Simulation summary

B3LYP-D4/C-PCM run on first intermediate in the aqueous cleavage of the Si-O bond of Si(CH2OH)(OH)2-OSiH3 (a cluster model of a low-k film or a silane's monolayer) by HF with H3O⁺, 3 further explicit waters, etchant at 1 mol/L, its parts already together, associative path; at this point: adduct finished: Si-O bond distance (bond to the leaving group) = 1.821 angstrom, length of the new Si-F bond = 1.734 angstrom, bond angle between the newly attached and departing groups = 178 °
HSE run on O on N's site with added H near the interface of Si3N4 on the polar faces of GaN, 6.0 Å into the GaN from interface 2, the N face, (000-1), of GaN against Si3N4 (remark: one site in one model; shallow levels aren't counted) finished: energetically favoured charge state with E_F at the top of the GaN valence band = 2 e, q(E_F = E_CBM), GaN = 0.00 e
harmonic transition-state theory on rev-vdW-DF2 run on Ru(CH3C(CH2)CH3)Cl(CO)3* → RuCl(CO)3* + CH3C(CH2)CH3* on the Al/Ru-terminated RuAl(110) surface (remark: this method missed its lab check on barriers; the barrier may be far too high, as the path may not begin at the reactant's lowest pose) finished: log10(k_rev/s⁻¹) at 300 °C, per site at unit coverages = 0.5
optB88-vdW on rev-vdW-DF2 geometries run on pristine (10-10) face of AlN, ordered monolayer of the phosphonic acid C2H7O3P (R-PO(OH)2 → RPO3H* + H*, R = ethyl, H* on a surface anion), packing density 4.32 molecules/nm², 2 per supercell (remark: not checked against measurements; protons moved, so the layer isn't quite the equation's product; the molecules pull a cation off the surface, and may etch it) finished: energy change per molecule on reaction of the gas with the uncoated surface (negative if energy is released) = -6.03 eV